Calculated properties

tetragonal MgRh$_{2}$Ga$_{2}$ (P4/mbm, no. 127)
functional: r2SCAN
elastic constant (C11): 189 GPa
elastic constant (C12): 181 GPa
elastic constant (C13): 89.5 GPa
elastic constant (C33): 325 GPa
elastic constant (C44): 78.9 GPa
elastic constant (C66): 39.2 GPa

FeN (Pmmn)
functional: r2SCAN
nearest neighbours (Fe–N): 1.90 Å

triclinic Ba$_{3}$Te$_{4}$O$_{11}$ (P$\bar{1}$, no. 2)
functional: r2SCAN
mean Bader basin volume (Ba): 24.4 Å³
mean Bader basin volume (Te): 20.9 Å³
mean Bader basin volume (O): 16.3 Å³

orthorhombic Ca$_{2}$NiRhGe$_{4}$ (Amm2, no. 38)
functional: r2SCAN
shear modulus: 34.3 GPa
Young's modulus: 89.5 GPa
Poisson ratio: 0.30
density: 5.99 g/cm³
hydrostatic bulk modulus: 70.2 GPa
universal anisotropy index: 1.2

Cu2AuF6 (P-1)
functional: r2SCAN
elastic constant (C45): 5.4 GPa
elastic constant (C46): 1.8 GPa
elastic constant (C56): 2.8 GPa

orthorhombic Ba$_{3}$Au$_{3}$P$_{2}$ (Cmcm, no. 63)
functional: r²SCAN+rVV10
width of hyperbolic range: 0.18 eV
mean interband ε2 from 800 to 2500 nm: 7.3

monoclinic Cs₃Sr₂CeSe₆ (#12)
functional: HSE06
theoretical gap of one spin: 2.34 eV

monoclinic CaZr$_{2}$F$_{10}$ (C2/c, no. 15)
functional: r2SCAN
bulk modulus: 50 GPa

tetragonal Sc$_{4}$MgIr$_{5}$ (P4/mmm, no. 123)
functional: r2SCAN
nearest neighbours (Mg–Ir): 2.72 Å
nearest neighbours (Sc–Ir): 2.73 Å

orthorhombic elemental rhodium (Cmcm, no. 63)
functional: r2SCAN
states at the Fermi level: 1.47 per eV per atom

trigonal BaSrAl$_{4}$O$_{8}$ (P$\bar{3}$1m, no. 162)
functional: r2SCAN
electron density of states mass: 0.42 m_e
effective density of conduction states at 300 K: 6.7e+18 per cm³
distance to the next conduction band: 1.88 eV
hole mass: 5.1 m_e
hole density of states mass: 8.1 m_e
effective density of valence states at 300 K: 5.8e+20 per cm³

trigonal KPbInCl$_{6}$ (P$\bar{3}$1c, no. 163)
functional: r²SCAN+rVV10 shifted to the HSE06 gap
refractive index at long wavelengths: 1.79
electronic permittivity: 3.19
refractive index at 589 nm: 1.82
birefringence at long wavelengths: 0.048
birefringence at 589 nm: 0.053
Abbe number: 29

tetragonal BaAu$_{2}$InGe (P4/nmm, no. 129)
functional: r2SCAN
colour CIELAB (L*): 80
colour CIELAB (a*): 0.00
colour CIELAB (b*): 8
colour CIELAB (C*): 8

orthorhombic silver antimony disulfide (Fdd2, no. 43)
functional: r²SCAN + spin-orbit coupling
valence spin splitting: 20 meV
conduction spin splitting: 91 meV
conduction spin splitting coefficient α: 1.4 eV Å

rhombohedral SrCa$_{2}$Pd$_{7}$B$_{2}$ (R$\bar{3}$m, no. 166)
functional: r2SCAN
field gradient Vzz (Sr): 10.6 ×10²¹ V/m²
field gradient's asymmetry (Sr): 0.00
quadrupole coupling size (Sr): 77.9 MHz
highest NQR line (Sr): 13.0 MHz
field gradient Vzz (Ca): -0.52 ×10²¹ V/m²
field gradient's asymmetry (Ca): 0.00

monoclinic AgAsO$_{2}$ (C2, no. 5)
functional: r²SCAN shifted to the HSE06 gap
onset of direct absorption at 1 per μm: 3.86 eV
theoretical onset above band gap: 0.22 eV
onset of direct absorption at 10 per μm: 4.66 eV
direct absorption at 589 nm: 0.00 per μm
efficiency of an ideal solar cell 0.5 μm thick by direct absorption: 0.1 %